First-principles data

- methylated amorphous SiO2 (a model of SiOCH), with 2.8 Si-CH3 and 1.4 OH per nm², reaction O-H* + PH3 → O-PH2* + H2, 1.45 nm² cell, gas at 10 Pa: transition-state theory on rev-vdW-DF2//r2SCAN+rVV10 (remark: not checked against measurements; one patch of a glass that a learned potential made; the slab may have a lower form) log10 of the desorption rate constant of the gaseous product in s⁻¹ at 250 °C 12.4
- amorphous Si$_3$N$_4$ surface with 4.3 NH$_2$ nm⁻² and 4.3 NH nm⁻², reaction [C2H3O2]* + Mo(MeCp)(CO)2(NO) → [C2H3O2]Mo(MeCp)(CO)(NO)* + CO (Mo(MeCp)(CO)2(NO) = dicarbonyl(methylcyclopentadienyl)(nitrosyl)molybdenum) at a full inhibitor layer of acetic acid (bound by AcOH + NH2* → C2H3O2* + NH3; 4.3 per nm²), less one molecule per cell,, surface cell area 1.16 nm², p = 10 Pa: transition-state theory on r2SCAN+rVV10 (remark: not checked against measurements; its edge-sharing tetrahedra may be unusually reactive; one patch of a glass that a learned potential made; the slab has a lower form; with estimated vibrations) log10 of the desorption rate constant of the gaseous product in s⁻¹ at 250 °C 11.8, log10 of the reaction probability per surface collision at 250 °C -13.5
- amorphous Al$_2$O$_3$ surface bearing 7.2 OH groups per nm², reaction O-H* + MoOF4 → O-MoOF3* + HF at a full inhibitor layer of (dimethylamino)trimethylsilane (bound by SiMe3(NMe2) + H* → SiC3H9* + C2H7N; 2.7 per nm²), less one molecule per cell,, surface cell area 1.11 nm², p = 10 Pa: transition-state theory on r2SCAN+rVV10 (remark: not checked against measurements; one patch of a glass that a learned potential made; the slab has a lower form; with estimated vibrations) log10 of the desorption rate constant of the gaseous product in s⁻¹ at 400 °C 6.9, log10 of the reaction probability per surface collision at 400 °C 0.0